[HSE06 hybrid DFT] MnGeCl4 in C2/m, no. 12: computed electronic band gap = 3.98 eV
[GGA-PBEsol] Lu4Zr3O12 in P-1, Sc substituting for Zr (site 2 of 2), 1 in 6: total spin magnetic moment of the cell = 1 μ_B, maximum local spin moment = 0.140 μ_B
[r2SCAN meta-GGA] (110)-oriented Y3Ru2Au surface in P4/mmm, no. 123, 7.2 Å thick film: E_surf = 1.54 J/m2
[PBE0] In6GaAs7 in Cm, no. 8, P_As defect (site 3 of 7), on 1 of 21 sublattice sites: computed widest gap in the density of states around E_F = 0.978 eV, computed energy of the lowest unoccupied state relative to the highest occupied state = 0.978 eV
[GGA-PBEsol] (110)-oriented Sc2FePt surface in P4/mmm, no. 123, 6.7 Å thick film: E_vac − E_F = 3.96 eV
[optB88-vdW] V12Al3Ge in Pmmm, no. 47, Ga_Al defect (site 2 of 2), on 1 of 6 sublattice sites (remark: doubtful: it includes the strain energy of another functional's geometry): ΔE_sub = -0.07 eV
[r²SCAN+rVV10] InAl5Sb6 in Pm, no. 6, neutral Va_Sb defect (site 6 of 6), supercell of 48 atoms (remark: doubtful: the moment doesn't fit the electron count, so bands are partly filled on this k-mesh): total spin magnetic moment of the cell = 0.501 μ_B, maximum local spin moment = 0.080 μ_B
[PBEsol+D3(BJ)] MgZn5S5Se in Pm, no. 6, neutral Va_S defect (site 5 of 5), supercell size: 24 atoms, reference: pure elements (remark: doubtful: it includes the strain energy of another functional's geometry): formation energy E_f = 4.35 eV
[r²SCAN+SOC] Nb14PtSn in Cmmm, no. 65: density of electronic states g(E) within roughly 0.4 eV on either side of the Fermi level = 0.957 states/eV per atom
[r2SCAN meta-GGA] α-V2O5, Re_V defect, on 1 of 8 sublattice sites (remark: doubtful): unit-cell edge length b = 11.65 angstrom, lattice parameter c = 4.196 angstrom, mean dopant–neighbour distance over the 5 closest atoms = 1.844 angstrom
[r²SCAN50] Ba2SiGeN4 in I-4, no. 82: computed electronic band gap = 6.34 eV
[HSEsol] (110)-oriented Zr5Zn surface in P4/mmm, no. 123, 6.7 Å thick film: E_vac − E_F = 3.92 eV